We ran r²SCAN on an O atom (bonded to 2 In, 1 Ga and 1 Zn; 2.54 Å from the defect) at an O vacancy (charge +2; the missing O was bonded to 2 In, 1 Ga and 1 Zn; nearest metals Ga at 2.2 Å, Zn at 2.4 Å, In at 2.4 Å, In at 3.0 Å and Zn at 3.4 Å) in glassy InGaZnO4 (remark: not checked against measurements; a learned potential made the glass; without the cell's charged background, about 0.2 eV higher per unit of positive charge; with the core hole its sign may differ) and found that its initial-state O 1s binding-energy shift (relative to its element's mean in the defect-free film) is 0.60 eV and its initial-state O 1s binding-energy shift (relative to the same atom without the defect) is 0.22 eV.